originally bare (1-102) face of alpha-Al2O3 with 6.6 oxygen atoms removed per square nanometer and 2 F put in place of each, 1.22 nm² cell / r²SCAN+rVV10 (remark: a rebuilt layer, which a real surface needn't reach; from a provisional projection) / average F–Al ICOHP of added F bonded to 2 Al -5.12 eV / avg. F-Al bond order from ICOBI, added F on 2 Al 0.37